- Nb1 Rh3 Ti2(110) surface (space group #123), 4.1 Å slab: r2SCAN average DOS within approximately ±0.2 eV of the Fermi level 1.082 states/eV per atom
- Al1 Cu5 Zn2, (100) thin film, approximately 7 Å in thickness, {110}-oriented in the parent tetragonal frame, indium in place of the outermost aluminum: r2SCAN (remark: doubtful) average DOS within approximately ±0.2 eV of the Fermi level 0.330 states/eV per atom
- MnFe3Co (space group Cmmm), (010) surface, 9.9 Å film: r2SCAN average DOS within approximately ±0.2 eV of the Fermi level 0.718 states/eV per atom, degree of spin polarisation around EF -53.61 %, highest spin magnetic moment among all atomic sites 3.415 μB
- Th2Ge, (101) film, about 12 Å thick, with Sn for the outermost Ge: PBEsol average DOS within approximately ±0.2 eV of the Fermi level 1.125 states/eV per atom